First-principles data

r2SCAN ΔSCF on r2SCAN+rVV10 geometries run on α-cristobalite SiO₂(101) surface with 4.9 single silanol groups per nm², O atom (in C7H12HfNO2; bonded to H, O and Hf; donating an H bond to O) of the adsorbed product of the step O-Hf(C5H5)(NMe2)2* + H2O2 → O-Hf(C5H5)(NMe2)(OOH)* + HNMe2 (earlier: HfCp(NMe2)3 binds at O-H and loses NMe2 as HNMe2), adsorbed at a surface density of 0.61 × 10¹⁴ per cm² (remark: its lab check passed, but had no case like this; the product may have lower forms; less sure, as electrons probably drifted into a level that the hole pulls down) finished: oxygen 1s ionisation energy referred to the adsorbate-free surface's vacuum level after calibration against a single measured line = 538.87 eV, O 1s BE shift from the substrate signal = 0.89 eV, final-state (screening) contribution to the O 1s binding energy shift from the substrate line = -0.59 eV